{"formula": "2H-aluminum nitride", "case": "Li-for-Al substitution adjacent to an O-for-N substitution, charge 0, spin 1/2, about Cs symmetry, nucleus: Al with 4 N at 1.87 to 1.91 Å, 1.89 Å from the atom with the most spin, mean of 2 alike", "xc": "hybrid DFT (HSE06)", "remark": "the isotropic part lacks core polarization", "smallest-magnitude principal component of A(²⁷Al) [MHz]": -24.7, "²⁷Al principal hyperfine constant Aii (middle in magnitude) [MHz]": -27.2, "principal ²⁷Al hyperfine coupling of largest magnitude [MHz]": -28.1}
{"formula": "alpha-Al2O3", "sg": "R-3c", "case": "C on Al's site next to F on O's site, charge +1, spin 1/2, about C1 symmetry, nucleus: Al with 6 O at 1.77 to 2.15 Å, 3.12 Å from the atom with the most spin", "xc": "hybrid DFT (HSE06)", "remark": "the isotropic part lacks core polarization", "smallest-magnitude principal component of A(²⁷Al) [MHz]": 13.5, "²⁷Al principal hyperfine constant Aii (middle in magnitude) [MHz]": 13.8, "principal ²⁷Al hyperfine coupling of largest magnitude [MHz]": 18.0}